DFT results

crystal & case & theory & remark & (+1/0) charge transition level above the Si VBM [eV] \\
\hline
missing Si atom close to the SiO2/Si(110) heterointerface & 4.7 Å into the Si from interface 1, at a site bonded to 4 Si & HISS & one site in one model; a nearby site is lower; a lower state of another sort isn't counted; the same calculation in HSE06 missed its lab check & 0.13 \\